DFT results

crystal, space group, case, theory, remark, result
beta-Ga2O3, C2/m, "Fe on Ga's site next to interstitial Li, charge +1, spin 5/2, on the Ga site with 6 O at a mean 2.00 Å, about C1 symmetry, nucleus: Li with 4 O at 1.74 to 2.23 Å and 3 Ga at 2.31 to 2.60 Å, part of the defect, 3.68 Å from the atom with the most spin", r2SCAN on HSE06 geometries, -, isotropic HFCC of ⁷Li 1.14 MHz; anisotropic ⁷Li hyperfine constant b (A∥ = a + 2b) 0.68 MHz; ⁷Li quadrupolar coupling constant C_Q -0.42 MHz; N↑ − N↓ in the atom's Voronoi cell 0.007 electrons
A-type La₂O₃, -, "Y–vacancy complex (Y_La–V_O), charge -1, spin 1/2, on the O site with 6 La at a mean 2.73 Å, about C1 symmetry, nucleus: La with 7 O at 2.36 to 2.84 Å, with the most spin", HSE06, this charge is never the stable one; the defect's images may have set the spin's place, N↑ − N↓ in the atom's Voronoi cell 0.081 electrons; p-orbital spin population in the atom's PAW sphere 0.003 electrons; d contribution to the site's PAW-sphere spin magnetisation 0.035 electrons; f-projected spin magnetization within the atom's PAW sphere 0.009 electrons
amorphous SiO₂ surface carrying 4.1 × 10¹⁴ OH/cm², -, "band of the O-C stretch of CH3 bonded to O (mixed with the Si-O stretch of O bonded to C and Si; 3 modes per cell) at the reacting site after the step O-H* + Si(nPr)(OMe)3 → O-Si(OMe)3* + C3H8, 1.5 nm² cell", r2SCAN+rVV10, "such values missed their lab check in r2SCAN+rVV10; one small patch, and a learned potential made the glass; the product may have lower forms", "ω_harm (intensity-weighted mean) 1089 1/cm; harmonic freq. (deuterated, H → D) 1107 1/cm"
(NH₂ + H)/AlN(10-10) at a coverage of one NH₂ on each surface Al and one H on each surface N, -, "reaction N-H* + N-Ti(NH2)3* → (N)2Ti(NH2)2* + NH3 (condensation; following N-H* + TiCl4 → N-TiCl3* + HCl and then N-TiCl3* + NH3 → N-TiCl2(NH2)* + HCl and then N-TiCl2(NH2)* + NH3 → N-TiCl(NH2)2* + HCl and then N-TiCl(NH2)2* + NH3 → N-Ti(NH2)3* + HCl; the grafted Ti is bonded to one NH and one NH2 of the surface), 0.93 nm² cell", transition-state theory on HSE06-D3(BJ)//r2SCAN+rVV10, not checked against measurements; the products lie above the transition state, lg(k/s⁻¹) for passage through the transition state at 100 °C 7.6; lg(k/s⁻¹) for passage through the transition state at 200 °C 8.5; lg(k/s⁻¹) for passage through the transition state at 300 °C 9.0; lg(k/s⁻¹) for passage through the transition state at 400 °C 9.4
an O vacancy near the interface of SiO2 on the polar faces of Al0.25Ga0.75N, -, "1.4 Å into the amorphous SiO2 from interface 1, the metal face, (0001), of Al0.25Ga0.75N against SiO2, at a site bonded to 1 Ga + 2 Si", HSE06, one site in one model; a metastable level; includes a wider rearrangement of the stack; this method missed its lab check, "defect transition level (-1/-2) above E_V of Al₀.₂₅Ga₀.₇₅N 2.94 eV; depth of the (-1/-2) level below the Al₀.₂₅Ga₀.₇₅N conduction band minimum 0.77 eV; defect level (-1/-2) above E_V of a-SiO₂ 3.94 eV; separation between the amorphous SiO₂ conduction-band edge and the -1/-2 trap level, E_C − E_t 3.53 eV"
α-Al2O3, R-3c, "Si on Al's site next to interstitial O, charge 0, spin 1/2, about C1 symmetry, nucleus: Al with 6 O at 1.83 to 2.03 Å, 1.85 Å from the atom with the most spin", HSE06, this charge is never the stable one; the isotropic part lacks core polarization, smallest-magnitude principal component of A(²⁷Al) -11.8 MHz; ²⁷Al principal hyperfine constant A_ii (middle in magnitude) -13.8 MHz; principal ²⁷Al hyperfine coupling of largest magnitude -14.4 MHz
bare rutile TiO2(110), -, "ordered monolayer of the phosphonic acid C4H11O3P (R-PO(OH)2 → RPO3H* + H*, R = butyl, H* on a surface anion)", BEEF-vdW on rev-vdW-DF2 geometries, "this kind of calculation missed its lab check; sensitive to the slab's thickness; at one density or more, not every molecule is bonded to the surface; at one density or more, protons moved, so the layer isn't quite the equation's product", "surface coverage that minimizes the energy per molecule (out of 2.61, 3.49 and 5.23) 2.61 molecules/nm²"
product complex of the vapor-phase ligand redistribution HfCl₄ + Ga(CH₃)₃ → Hf(CH₃)Cl₃ + Ga(CH₃)₂Cl, -, singlet, r2SCAN-D4//ωB97X-D3(BJ), not checked against measurements, "enthalpy minus the summed enthalpies of the isolated reactants, all at 298 K -48.9 kJ mol⁻¹"